DFT results

- Cs2KNb2O8Y (P3m1, No. 156): r2SCAN+D3(BJ) (remark: doubtful) hole mass (harmonic mean over directions) 3.432 m_e
- BeGeNa2SSe3 (P1, No. 1): GGA-PBEsol volume 22.8 Å³/atom
- HfSb4Y4Zr3 (C2/m, No. 12): SevenNet-0 (machine-learned potential) shear modulus (Hill average) 25.31 GPa, Young's modulus (Hill average) 68.85 GPa, highest zone-centre vibration of the computed cell 155.5 cm⁻¹, energy of mixing from YZrSb and YHfSb in the I4/mmm structure -0.739 meV/atom, Poisson's ratio (Hill average) 0.360, longitudinal speed of sound in a polycrystal 4.052 km/s
- Al3Ga3Ni4Ta2 (I4/mmm, No. 139): r²SCAN density 9.247 g/cm³, mean distance to the nearest neighbour 2.530 Å, lattice constant a 4.037 Å, lattice constant c 19.54 Å, mean distance from the Ta site to its 12 nearest neighbours 2.849 Å